DFT results

PbF2 in Fm-3m, (111) surface, 6.9 Å film
functional: PBE
E_vac − E_CBM: 2.11 eV

MgZn2Te3, (100) film, about 11 Å thick ({110} on the underlying cubic axes), with S for the outermost Te
functional: PBEsol
E_vac − E_CBM: 4.07 eV